Calculated properties

Compound  Space group  System  Method  Total energy with respect to the R3m configuration with 29% unlike-atom pairs [meV atom⁻¹]
Sn3Si4Ge7  R3m, #160  ordered R3m structure with 43% unlike-atom pairs  PET-OMat-S (machine-learned potential)  0.522
MgPb3SnTe5  R3m  R3m order with 7% unlike pairs  PBEsol  3.556